Al2Ga2Sb3Bi (space group Pmm2); HSE06 (remark: doubtful: it includes the strain energy of another functional's geometry); Ga4Sb3Bi–Al4Sb3Bi mixing energy (Pmm2 endmembers as reference): 2.530 meV/atom